Ti2TaAl9 (space group C2/m), (100) surface, 6.8 Å film
functional: optB88-vdW
average DOS within approximately ±0.2 eV of the Fermi level: 0.837 states/eV per atom

Y2Ni2Sn, (010) film, about 11 Å thick
functional: AM05
E_vac − EF: 3.39 eV

(101) tetragonal La6O2Sn3 surface (space group I4/mmm, tetragonal), 4.8 Å thick film
functional: r²SCAN
surface energy per unit area: 0.77 J m-2

monoclinic Al2As2In3N3 (space group Cm, monoclinic), Li_{i}[0], 30-atom cell, μi = μi(pure element)
functional: PET-OMat-S (machine-learned potential)
ΔEf: -0.36 eV